First-principles data

PBEsol on HSE06 geometries gives hafnium at an interstitial site in diamond cubic silicon (charge 0, spin 1, about C3v symmetry, nucleus: Si with 4 Si at 2.35 to 2.36 Å, 5.95 Å from the atom with the most spin, mean of 6 alike) (remark: the ground state is unsure; sensitive to the k-mesh; the isotropic part lacks core polarization) an isotropic ²⁹Si hyperfine parameter A_iso of -7.81 MHz and an anisotropic HF interaction constant b for ²⁹Si (defined by A∥ = a + 2b) of -0.48 MHz.